Formula & Space group & System & Theory & Ionisation energy [eV] \\
\hline
monoclinic GeBiSbTe4 & P2_1/m, #11 & 2D form, 1 monolayer & rev-vdW-DF2 & 5.2 \\